DFT results

Formula & Theory & Distance to the nearest Co atom (at its lowest site) [Å] & Height above the clean surface's outermost atom (at its lowest site) [Å] & Bader charge (at its lowest site) [e] & Magnitude of its Hirshfeld spin moment (at its lowest site) [μB] & Energy in the hcp hollow less that in the fcc hollow [eV] \\
\hline
lone H ad-atom on Co(0001) & RPBE & 1.75 & 0.99 & -0.34 & 0.01 & 0.024 \\